Calculated properties

Formula	Symmetry	Functional	Remark	ΔH_mix relative to Pb₂SnSSe₂ (I4mm) and Ge₂SnSSe₂ (I4mm) [meV/atom]
PbGeSnSSe₂	Amm2	GGA-PBEsol	doubtful: the cell and its end members may not have kept one structure	21.54